* CaLaPd2As2 [P-3m1], neutral Ca vacancy, 24-atom cell, from the pure elements: rMS-RPBEl (remark: doubtful: it includes the strain energy of another functional's geometry) E_form 3.93 eV
* Ti₄Co₇Ge₆ [Im3̄m, cubic], W substituting for Ti, 1 in 8: DFT (r2SCAN) (remark: doubtful: the cells may be in different spin or electronic states, so their differences needn't come from the stated change) length of lattice vector a 7.640 Å, mean distance between the dopant and its 12 nearest neighbours 2.712 Å, relative change in volume per atom 1.942 %